First-principles data

With r2SCAN+rVV10, we obtain for Li3Sr4CuAs4(10-10) (P6_3/mmc, hexagonal) a surface energy γ of 0.94 J m⁻².
Calculations on Zr6ZnSb2(11-21) (P-62m, hexagonal) with r2SCAN yield a surface energy γ of 1.64 J m⁻².
With r2SCAN, we obtain for the (2-1-12) surface of TiSnB2O3N2 (P312) a surface energy γ of 1.31 J m⁻².
Calculations on tetragonal silver monoiodide(1 0 1) with r2SCAN+rVV10 yield a surface energy γ of 0.25 J m⁻².